Cr3Sc2Si4 in No. 92 by DFT-r2SCAN -> total magnetic moment per atom 0.0 μB per atom
lithium orthotantalate in No. 13 by DFT-HSE06 -> total magnetic moment per atom 0.0 μB per atom
AlGaMgTe4 in No. 82 by r2SCAN+rVV10 -> total magnetic moment per atom 0.0 μB per atom
Al6CoFe5 in No. 10 by DFT-r2SCAN (remark: the magnetic order is undecided) -> total magnetic moment per atom 0.0 μB per atom